First-principles data

## Na$_{2}$AlGaS$_{4}$ in I$\bar{4}$
DFT (PBEsol) results
elastic Debye temperature θ$_{D}$: 253.4 K

## Rb$_{4}$AuI$_{2}$Cl in P2/m
DFT (PBEsol) results
mean atomic volume: 43 Å3/atom

## tetragonal Cu2S4TiZn in No. 121
DFT (PBEsol) results
mean atomic volume: 18 Å3/atom

## Al2PSb in Pmc21
PET-OMat-S+D3(BJ) (machine-learned potential) results
lattice thermal conductivity at 300 K, averaged over x, y and z: 24.41 W m-1 K-1
mean κ$_{lat}$ of the monoisotopic crystal at T = 300 K: 24.73 W m-1 K-1

## BaMg$_{3}$Te$_{4}$ in P6$_{3}$/mmc
GLLB-SC results
computed direct band gap: 2.775 eV

## VInF$_{3}$ in Pm$\bar{3}$m, -2% isotropic strain within the (111) plane
PET-OMat-S (machine-learned potential) results
mean atomic volume: 15 Å3/atom

## InAuSb$_{2}$ in Pmm2
DFT (PBEsol) results
remark: doubtful: the cells may differ in a second way, such as a distortion that only some of them made, so their differences needn't come from the stated change
softest optical mode frequency at q = 0 (negative if unstable): 34.44 cm⁻¹

## ZrTa$_{3}$C$_{4}$ in Pm$\bar{3}$m
HSE06 hybrid DFT results
computed band gap E$_{g}$: 0.0 eV